Computed values

crystal	system	functional	remark	result
Ga1 Ni3 Te2	2D sheet, two layers, parallel, Te over Te	HISS	-	density of electronic states g(E) within roughly 0.2 eV on either side of the Fermi level 0.374 states/eV per atom
Mn2 S1 Se2	2D sheet	r2SCAN+rVV10+SOC	-	density of electronic states g(E) within roughly 0.2 eV on either side of the Fermi level 0.279 states/eV per atom; maximum atom-resolved spin moment 3.994 μ_B; largest magnitude of the atomic orbital moment μ_L 0.014 μ_B
Mn1 Se1 Te1	2D sheet	rVV10	-	density of electronic states g(E) within roughly 0.2 eV on either side of the Fermi level 0.601 states/eV per atom; spin polarization near E_F -9.85 %; maximum atom-resolved spin moment 2.906 μ_B
Ge1 Ni3 Te2	2D sheet, two layers, turned 180°, Te over Te	LDA+SOC	-	density of electronic states g(E) within roughly 0.2 eV on either side of the Fermi level 0.577 states/eV per atom
Se2 Ta1	2D sheet, two layers, parallel, Se over Ta	HSE06+D3(BJ)	-	density of electronic states g(E) within roughly 0.2 eV on either side of the Fermi level 0.472 states/eV per atom
Ga2 Mn2 Se5	2D sheet, two layers, parallel, Se over Se	BEEF-vdW	-	density of electronic states g(E) within roughly 0.2 eV on either side of the Fermi level 0.206 states/eV per atom; maximum atom-resolved spin moment 4.290 μ_B
C1 Nb1 Se2 Ta1	2D sheet, two layers, parallel, Se over Se	rev-vdW-DF2	doubtful	density of electronic states g(E) within roughly 0.2 eV on either side of the Fermi level 0.230 states/eV per atom
As1 Se3 Sn1	2D sheet, two layers, parallel, Se over Se	r2SCAN+D3(BJ)	-	density of electronic states g(E) within roughly 0.2 eV on either side of the Fermi level 0.489 states/eV per atom; bilayer E_bind per unit area 0.225 J/m^2